Calculated properties

r2SCAN+rVV10 run on methylated amorphous SiO2 as a model for SiOCH, with 2.8 Si–CH3 nm⁻² and 1.4 OH nm⁻², triethylaluminium adsorbed on a full inhibitor layer of (dimethylamino)trimethylsilane (bound by SiMe3(NMe2) + H* → SiC3H9* + C2H7N; 0.7 per nm²), simulation cell cross-section 1.45 nm² (remark: one patch of a glass that a learned potential made; the slab may have a lower form) finished: shortest distance from the molecule's Al to the surface's O = 2.11 angstrom, height of the precursor Al atom above the topmost heavy atom of the undisturbed layer = -1.3 angstrom, adsorbate net charge from Bader analysis = 0.03 e